Computed values

molecule of O2 occupying an interstice in an amorphous oxide of Ga and Zn in the atomic ratio 5:1, at a site beside a void where it rests at charge 0 as a triplet O2 molecule, with O bonded to no metal, and O bonded to no metal by HISS (remark: a learned potential made the glass; not checked against measurements, and a related check on crystals missed; one site in one model) => (0/2-) thermodynamic transition level below the conduction band edge 1.49 eV, (0/-) thermodynamic transition level below the conduction band edge 1.68 eV, (-/2-) thermodynamic transition level below the conduction band edge 1.30 eV
N_O in amorphous In-Ga-Zn-O (In:Ga:Zn = 1:2:1), at an O site originally bonded to Ga at 1.82 Å, Ga at 1.87 Å, In at 2.08 Å by r2SCAN meta-GGA (remark: a learned potential made the glass; not checked against measurements, and a related check on crystals missed; the RPA puts such levels lower in energy; one site in one model; includes a lasting rearrangement of the glass) => (+/-) thermodynamic transition level below the conduction band edge 0.79 eV
substitutional N on the O site in amorphous Ga-Zn-O (Ga:Zn = 1:2), mean over 3 sites with 2 Ga + 1 Zn around the replaced O by HSE06 hybrid DFT (remark: a learned potential made the glass; not checked against measurements, and a related check on crystals missed; a single hole may be bound too weakly) => donor ionization energy (+/0) 1.43 eV, (0/-) thermodynamic transition level below the conduction band edge 1.33 eV, (+/0) thermodynamic transition level above the valence band edge 1.35 eV, acceptor ionization energy (0/-) 1.44 eV
substitutional F at the O site in low-density amorphous InGaZnO4 (ρ = 4.75 g/cm³), at an O site originally bonded to Ga at 1.88 Å, In at 2.10 Å, In at 2.22 Å, Zn at 2.47 Å by HSE06 hybrid DFT (remark: a learned potential made the glass; not checked against measurements; one site in one model; may include the glass's own relaxation; includes a lasting rearrangement of the glass; a lower form of another sort isn't counted) => (+/-) thermodynamic transition level below the conduction band edge -0.09 eV
vacant O site in amorphous In–Ga–Zn oxide (In:Ga:Zn = 10:1:1), 177-atom sample no. 1 by HISS (remark: a learned potential made the glass; not checked against measurements) => depth of the thermodynamic transition level ε(+2/0) below the CBM, using the most stable site for each charge -0.33 eV
an O vacancy in amorphous In-W-Zn oxide (In:W:Zn = 3:1:2), mean over sites by r2SCAN meta-GGA (remark: a learned potential made the glass; not checked against measurements; the RPA puts such levels lower in energy; single trapped electrons weren't searched, and may be lower in hybrids; at some sites another trap is over 1 eV lower) => trap depth of ε(+2/0) below the CBM, no hop between the two charge states 0.22 eV
oxygen vacancy in amorphous mixed In–Sn oxide, metal ratio In:Sn = 5:1, mean over 5 sites with 4 In around the O site by HSE06 hybrid DFT (remark: a learned potential made the glass; not checked against measurements; the RPA puts such levels lower in energy; some of its traps are shallow in r2SCAN, and may ionise in a larger cell; leaves out sites that trap nothing; at some sites another trap is over 1 eV lower) => (2+/0) thermodynamic transition level below the conduction band edge -0.74 eV, thermodynamic transition level ε(+2/0) measured downwards from the CBM, after any downhill hop in each charge state -1.20 eV, trap depth of ε(+2/0) below the CBM, no hop between the two charge states -0.74 eV
Cl_O in amorphous In-Ga-Zn-O (In:Ga:Zn = 1:3:2), at an O site originally bonded to Ga at 1.79 Å, Zn at 1.94 Å, Zn at 2.10 Å, In at 2.41 Å by HSE06 (relaxed in HSE06) (remark: a learned potential made the glass; not checked against measurements; one site in one model; one of its charges may have a lower form; the ion has left its site, so it's more like an interstitial near a neutral vacancy; includes a lasting rearrangement of the glass) => (+/-) thermodynamic transition level below the conduction band edge 0.25 eV